First-principles data

K4CdAsP [R3m, #160] was studied in r2SCAN+D3(BJ), where its mean atomic volume equals 36 Å³/atom.